DFT results

Compound, System, Functional, Summed atomic spin populations Σρ_spin of the reactant 1 fragment
transition state of the gas-phase abstraction Al(CH3CH(CH3)O)(CH3)2 + O → Al(CH3CH(CH3)O)(CH2)(CH3) + OH, on the triplet potential energy surface, ωB97X-D3(BJ), 1.40
reactant complex of the gas-phase abstraction Hf(N(CH3)2)3Cp + H → Hf(CH3NCH2)(N(CH3)2)2Cp + H2, spin multiplicity 2, ωB97X-D3(BJ), 0.76
reactant adduct in the vapor-phase ligand-exchange step WH3Br2 + AlH3 → WH4Br + AlH2Br, spin multiplicity 2, ωB97X-D3(BJ), 0.98